Computed values

Cu2Ni2VW3O16 in P2 | DFT-r2SCAN | volume 10.3 Å3/atom